Within r2SCAN+rVV10, WBr2F (C2/m, #12) is found to have a density of 6.60 g/cm³, an energy above competing phases of 114 meV/atom and a cohesive energy of 4.18 eV/atom. Bi2MgTe4 (R-3m, #166) was studied in rev-vdW-DF2, where its density equals 6.94 g/cm³ and its energy above competing phases equals 6 meV/atom. MnFeO3 (C2) was studied in PBE+U, where its energy of formation equals -1.76 eV per atom. Within HSE06 hybrid DFT, TlF3 (Pm-3m, #221) is found to have a calculated band gap of 2.53 eV. Nb2RuB2 (P4/mbm) was studied in r2SCAN meta-GGA, where its net moment equals 0.00 μB per atom. Within r2SCAN meta-GGA, LiSb(BO3)2 (P-31c) is found to have an energy of formation of -2.20 eV per atom. BeCo(SeO3)2 (C2, #5) was studied in r2SCAN+U, where its net moment equals 0.00 μB per atom. Ta3SeI7 (P3m1) was studied in r2SCAN+D3, where its density equals 7.35 g/cm³ and its energy above competing phases equals -17 meV/atom.